Computed values

At the DFT (r2SCAN) level, triclinic Ag2HgNpO6 (space group P-1, #2) shows a number of 4d electrons per silver atom in filled states of 9.6, an occupied Ag 4d band center relative to the valence band maximum of -2.71 eV, a number of 5d electrons per mercury atom in filled states of 9.6, an occupied Hg 5d band center relative to the valence band maximum of -6.34 eV, a number of 6d electrons per neptunium atom in filled states of 1.8 and an occupied Np 6d band center relative to the valence band maximum of -4.38 eV. According to DFT (r2SCAN), orthorhombic Zr3Fe4Sn4 (space group Pnma, #62) has a number of 4d electrons per zirconium atom in filled states of 3.2, a centre of gravity of the occupied Zr 4d states with respect to the Fermi energy of -2.13 eV, a number of 3d electrons per iron atom in filled states of 6.8, a centre of gravity of the occupied Fe 3d states with respect to the Fermi energy of -2.65 eV, a number of 5s electrons per tin atom in filled states of 1.4 and a centre of gravity of the occupied Sn 5s states with respect to the Fermi energy of -8.25 eV. According to DFT (r2SCAN), hexagonal Zr5NiSn3 (space group P6_3/mcm, #193) has a number of 5p electrons per tin atom in filled states of 3.0 and a centre of gravity of the occupied Sn 5p states with respect to the Fermi energy of -2.55 eV. According to r²SCAN+U, monoclinic K2Cu3ZrF12 (space group C2, #5) has a number of 2p electrons per fluorine atom in filled states of 5.7 and an occupied F 2p band center relative to the valence band maximum of -2.78 eV. At the r²SCAN+rVV10 level, rhombohedral Y8Si3AsTe4 (space group R-3m, #166) shows a number of 4d electrons per yttrium atom in filled states of 2.0, a number of 3p electrons per silicon atom in filled states of 3.3, a centre of gravity of the occupied Si 3p states with respect to the Fermi energy of -1.67 eV, a number of 4s electrons per arsenic atom in filled states of 1.5, a centre of gravity of the occupied As 4s states with respect to the Fermi energy of -11.02 eV and a number of 4p electrons per arsenic atom in filled states of 4.0. At the r²SCAN+rVV10 level, monoclinic Cs2Sb4S7 (space group P2_1/c, #14) shows a number of 5p electrons per cesium atom in filled states of 6.0, an occupied Cs 5p band center relative to the valence band maximum of -7.59 eV, a number of 5s electrons per antimony atom in filled states of 1.8, an occupied Sb 5s band center relative to the valence band maximum of -8.23 eV, a number of 5p electrons per antimony atom in filled states of 2.5 and a number of 3p electrons per sulfur atom in filled states of 4.7. According to DFT (r2SCAN), orthorhombic LaZrO2N (space group Pnma, #62) has a number of 5d electrons per lanthanum atom in filled states of 1.3, an occupied La 5d band center relative to the valence band maximum of -2.88 eV, a number of 4f electrons per lanthanum atom in filled states of 0.2, an occupied La 4f band center relative to the valence band maximum of -1.87 eV, a number of 4d electrons per zirconium atom in filled states of 1.9 and an occupied Zr 4d band center relative to the valence band maximum of -3.52 eV. At the r²SCAN+rVV10 level, monoclinic Tl4OIBr (space group P2_1/m, #11) shows a number of 5p electrons per iodine atom in filled states of 5.2, an occupied I 5p band center relative to the valence band maximum of -1.42 eV, a number of 4p electrons per bromine atom in filled states of 5.3 and an occupied Br 4p band center relative to the valence band maximum of -2.00 eV. According to DFT (r2SCAN), tetragonal Ba2Pt4ZnIn3 (space group P-4m2, #115) has a number of 5p electrons per barium atom in filled states of 6.0, a centre of gravity of the occupied Ba 5p states with respect to the Fermi energy of -13.57 eV, a number of 5d electrons per platinum atom in filled states of 9.2, a centre of gravity of the occupied Pt 5d states with respect to the Fermi energy of -2.94 eV, a number of 3d electrons per zinc atom in filled states of 10 and a centre of gravity of the occupied Zn 3d states with respect to the Fermi energy of -7.14 eV. According to DFT (r2SCAN), orthorhombic RaBe2Si2O7 (space group Pmn2_1, #31) has a number of 3p electrons per silicon atom in filled states of 0.9, an occupied Si 3p band center relative to the valence band maximum of -4.08 eV, a number of 2p electrons per oxygen atom in filled states of 5.1 and an occupied O 2p band center relative to the valence band maximum of -2.40 eV. At the DFT (r2SCAN) level, Cr2Rh6Pt (space group C2/m) shows a number of 3d electrons per chromium atom in filled states of 4.9, a centre of gravity of the occupied Cr 3d states with respect to the Fermi energy of -2.09 eV, a number of 4d electrons per rhodium atom in filled states of 8.2, a centre of gravity of the occupied Rh 4d states with respect to the Fermi energy of -2.97 eV, a number of 5d electrons per platinum atom in filled states of 8.8 and a centre of gravity of the occupied Pt 5d states with respect to the Fermi energy of -4.06 eV. At the r²SCAN+rVV10 level, monoclinic Ba3Zn2Sb4 (space group C2/m, #12) shows a number of 5p electrons per antimony atom in filled states of 4.5 and a centre of gravity of the occupied Sb 5p states with respect to the Fermi energy of -2.34 eV. According to DFT (r2SCAN), rhombohedral Y2NS (space group R-3m, #166) has a number of 4d electrons per yttrium atom in filled states of 1.7, a centre of gravity of the occupied Y 4d states with respect to the Fermi energy of -3.62 eV, a number of 2p electrons per nitrogen atom in filled states of 4.2, a centre of gravity of the occupied N 2p states with respect to the Fermi energy of -3.86 eV, a number of 3p electrons per sulfur atom in filled states of 4.7 and a centre of gravity of the occupied S 3p states with respect to the Fermi energy of -5.03 eV. According to DFT (r2SCAN), orthorhombic YB2C (space group Pbam, #55) has a number of 4d electrons per yttrium atom in filled states of 1.9, a centre of gravity of the occupied Y 4d states with respect to the Fermi energy of -3.93 eV, a number of 2p electrons per boron atom in filled states of 2.4, a centre of gravity of the occupied B 2p states with respect to the Fermi energy of -5.05 eV, a number of 2p electrons per carbon atom in filled states of 3.3 and a centre of gravity of the occupied C 2p states with respect to the Fermi energy of -5.09 eV. At the DFT (r2SCAN) level, tetragonal Pd3Pt4In (space group I4/mmm, #139) shows a number of 5p electrons per indium atom in filled states of 2.0 and a centre of gravity of the occupied In 5p states with respect to the Fermi energy of -4.43 eV. According to DFT (r2SCAN), ZnIn4 (space group I4/m) has a number of 3d electrons per zinc atom in filled states of 10, a centre of gravity of the occupied Zn 3d states with respect to the Fermi energy of -7.45 eV, a number of 5s electrons per indium atom in filled states of 1.3, a centre of gravity of the occupied In 5s states with respect to the Fermi energy of -4.69 eV, a number of 5p electrons per indium atom in filled states of 1.9 and a centre of gravity of the occupied In 5p states with respect to the Fermi energy of -3.72 eV. According to DFT (r2SCAN), tetragonal La2CuAu3Si4 (space group P-4m2, #115) has a number of 5d electrons per gold atom in filled states of 9.5, a centre of gravity of the occupied Au 5d states with respect to the Fermi energy of -5.96 eV, a number of 3p electrons per silicon atom in filled states of 3.0 and a centre of gravity of the occupied Si 3p states with respect to the Fermi energy of -3.58 eV. According to DFT (r2SCAN), hexagonal Pd6In2Bi (space group P-62m, #189) has a number of 6s electrons per bismuth atom in filled states of 1.7, a centre of gravity of the occupied Bi 6s states with respect to the Fermi energy of -11.43 eV, a number of 6p electrons per bismuth atom in filled states of 3.1 and a centre of gravity of the occupied Bi 6p states with respect to the Fermi energy of -4.13 eV. According to r²SCAN+U, orthorhombic Rb3Co(NO3)Cl4 (space group Pnma, #62) has a number of 4p electrons per rubidium atom in filled states of 6.0, an occupied Rb 4p band center relative to the valence band maximum of -8.93 eV, a number of 3d electrons per cobalt atom in filled states of 7.2, an occupied Co 3d band center relative to the valence band maximum of -2.88 eV, a number of 2p electrons per nitrogen atom in filled states of 1.8 and an occupied N 2p band center relative to the valence band maximum of -7.58 eV. At the DFT (r2SCAN) level, Er2RuIn (space group P4/mmm) shows a number of 5p electrons per indium atom in filled states of 2.2 and a centre of gravity of the occupied In 5p states with respect to the Fermi energy of -2.18 eV. According to DFT (r2SCAN), orthorhombic Ho3Pd4Ge4 (space group Immm, #71) has a number of 4p electrons per germanium atom in filled states of 3.0 and a centre of gravity of the occupied Ge 4p states with respect to the Fermi energy of -3.07 eV. At the DFT (r2SCAN) level, monoclinic Pd4Au3Al2 (space group C2/m, #12) shows a number of 4d electrons per palladium atom in filled states of 9.4, a centre of gravity of the occupied Pd 4d states with respect to the Fermi energy of -2.94 eV, a number of 5d electrons per gold atom in filled states of 9.7, a centre of gravity of the occupied Au 5d states with respect to the Fermi energy of -4.64 eV, a number of 3p electrons per aluminum atom in filled states of 2.1 and a centre of gravity of the occupied Al 3p states with respect to the Fermi energy of -4.12 eV. At the r²SCAN+rVV10 level, triclinic Cs2Th(SH)2S2 (space group P-1, #2) shows a number of 5p electrons per cesium atom in filled states of 6.0, an occupied Cs 5p band center relative to the valence band maximum of -7.53 eV, a number of 6d electrons per thorium atom in filled states of 2.2, a number of 5f electrons per thorium atom in filled states of 0.6, an occupied Th 5f band center relative to the valence band maximum of -0.73 eV and a number of 1s electrons per hydrogen atom in filled states of 0.5. At the r²SCAN+rVV10 level, Sr9Bi3N2 (space group P-3m1) shows a number of 6s electrons per bismuth atom in filled states of 1.9, a centre of gravity of the occupied Bi 6s states with respect to the Fermi energy of -11.49 eV, a number of 6p electrons per bismuth atom in filled states of 4.8, a centre of gravity of the occupied Bi 6p states with respect to the Fermi energy of -3.03 eV, a number of 2p electrons per nitrogen atom in filled states of 4.9 and a centre of gravity of the occupied N 2p states with respect to the Fermi energy of -2.98 eV. According to DFT (r2SCAN), rhombohedral Cu3ZnCr8Se16 (space group R3m, #160) has a number of 4p electrons per selenium atom in filled states of 4.6 and a centre of gravity of the occupied Se 4p states with respect to the Fermi energy of -3.03 eV. According to DFT (r2SCAN), Sc2Zr4In3N3 (space group C2/c) has a number of 5p electrons per indium atom in filled states of 2.3, a centre of gravity of the occupied In 5p states with respect to the Fermi energy of -2.57 eV, a number of 2p electrons per nitrogen atom in filled states of 4.1 and a centre of gravity of the occupied N 2p states with respect to the Fermi energy of -5.05 eV. According to r²SCAN+rVV10, trigonal Y3BiP2 (space group P-3m1, #164) has a number of 4d electrons per yttrium atom in filled states of 2.0, a number of 6s electrons per bismuth atom in filled states of 1.6, a centre of gravity of the occupied Bi 6s states with respect to the Fermi energy of -10.64 eV, a number of 6p electrons per bismuth atom in filled states of 3.8, a centre of gravity of the occupied Bi 6p states with respect to the Fermi energy of -2.04 eV and a number of 3p electrons per phosphorus atom in filled states of 4.0. According to r²SCAN+U, yaroshevskite (Cu9V4O18Cl2) has a number of 3p electrons per chlorine atom in filled states of 5.7 and an occupied Cl 3p band center relative to the valence band maximum of -1.28 eV. At the DFT (r2SCAN) level, YAu6Ga2 (space group C2/m) shows a number of 4d electrons per yttrium atom in filled states of 2.1, a centre of gravity of the occupied Y 4d states with respect to the Fermi energy of -3.24 eV, a number of 5d electrons per gold atom in filled states of 9.7, a centre of gravity of the occupied Au 5d states with respect to the Fermi energy of -4.80 eV, a number of 4s electrons per gallium atom in filled states of 1.3 and a centre of gravity of the occupied Ga 4s states with respect to the Fermi energy of -6.91 eV. According to DFT (r2SCAN), Sc3Mg3Pd2Pt (space group P-62m) has a number of 3d electrons per scandium atom in filled states of 1.8, a centre of gravity of the occupied Sc 3d states with respect to the Fermi energy of -1.94 eV, a number of 4d electrons per palladium atom in filled states of 9.4, a centre of gravity of the occupied Pd 4d states with respect to the Fermi energy of -3.55 eV, a number of 5d electrons per platinum atom in filled states of 9.3 and a centre of gravity of the occupied Pt 5d states with respect to the Fermi energy of -3.77 eV. At the DFT (r2SCAN) level, rhombohedral Ca3Pt8In (space group R3m, #160) shows a number of 5d electrons per platinum atom in filled states of 9.1, a centre of gravity of the occupied Pt 5d states with respect to the Fermi energy of -3.36 eV, a number of 5s electrons per indium atom in filled states of 1.5, a centre of gravity of the occupied In 5s states with respect to the Fermi energy of -5.07 eV, a number of 5p electrons per indium atom in filled states of 2.0 and a centre of gravity of the occupied In 5p states with respect to the Fermi energy of -4.12 eV. According to DFT (r2SCAN), triclinic LiPbP3O9 (space group P-1, #2) has a number of 6s electrons per lead atom in filled states of 1.9, an occupied Pb 6s band center relative to the valence band maximum of -4.43 eV, a number of 6p electrons per lead atom in filled states of 0.8, an occupied Pb 6p band center relative to the valence band maximum of -3.81 eV, a number of 3p electrons per phosphorus atom in filled states of 1.1 and an occupied P 3p band center relative to the valence band maximum of -5.95 eV.